First-principles data

ZnC4H4O4 in C2, neutral O vacancy (site 2 of 2), 52-atom cell, from the pure elements | SevenNet-0 (machine-learned potential) | E_form 3.94 eV
In3Al3N2As4 in P3m1, neutral In vacancy (next to 4 As), 36-atom cell, from the pure elements | PBEsol | E_form 1.36 eV
PdGa4Al in I4/mcm, neutral Ga-on-Pd antisite, 24-atom cell, from the pure elements | PBEsol (remark: doubtful) | E_form 2.52 eV
TiMnPd₁₄ in P4/mmm, neutral Pd vacancy (site 2 of 5), relative to the pure elements, supercell of 32 atoms | MACE-MPA-0 (machine-learned potential) | E_form 1.07 eV
Fe₁₃Ir₃ in P4/mmm, neutral Ir vacancy (site 2 of 3), in the iridium-rich limit, using a cell of 32 atoms | PET-OMat-S (machine-learned potential) | E_form 2.29 eV
HfGe in Fm-3m, neutral Hf vacancy, in the germanium-rich limit, using a cell of 32 atoms | MACE-MPA-0 (machine-learned potential) | E_form 2.16 eV
Ca3Sb2S4Te2 in C2/m, neutral H interstitial, 33-atom cell, from the pure elements | r2SCAN+D4 (remark: doubtful: it includes the strain energy of another functional's geometry) | E_form 1.75 eV
ordered MgSn₀.₅Si₀.₅N₂ in P2₁, neutral N vacancy (site 1 of 4), relative to the pure elements, supercell of 32 atoms | LDA (remark: doubtful: it includes the strain energy of another functional's geometry) | E_form 2.84 eV
Ni2Cu5Al in Pbam, neutral Cu vacancy (site 3 of 3), 32-atom cell, from the pure elements | SOGGA (remark: doubtful: it includes the strain energy of another functional's geometry) | E_form 1.55 eV
ordered In₀.₁₂₅Ga₀.₅Al₀.₃₇₅N in Pm, neutral Ga on the In site, relative to the pure elements, supercell of 64 atoms | SCAN (remark: doubtful: it includes the strain energy of another functional's geometry) | E_form -1.68 eV
Ti₆AlAs₂ in P31m, neutral Ti vacancy (11-fold site), relative to the pure elements, supercell of 27 atoms | PET-OMAD-S (machine-learned potential) (remark: doubtful: a label or description may not fit the structure that was computed) | E_form 0.32 eV
CaNi2P2O8 in R-3, neutral Ca vacancy, 52-atom cell, from the pure elements | PBEsol (remark: doubtful) | E_form 7.90 eV
Zr₄O in R-3, neutral O vacancy (site 1 of 2), in the zirconium-rich limit, using a cell of 30 atoms | HSE06 (remark: doubtful: it includes the strain energy of another functional's geometry) | E_form -0.15 eV
In₂Al₅P₂As₅ in Cm, neutral Al vacancy (site 1 of 5), relative to the pure elements, supercell of 42 atoms | r2SCAN | E_form 4.68 eV
SrLa3Ti4O12 in Pmm2, neutral Sr-on-La antisite (site 3 of 3), 40-atom cell, from the pure elements | r2SCAN+SOC | E_form -0.07 eV
TaMoCuAl8 in Cm, neutral Al vacancy (next to 8 Al, 1 Mo and 3 Ta), 33-atom cell, from the pure elements | PBEsol | E_form 2.28 eV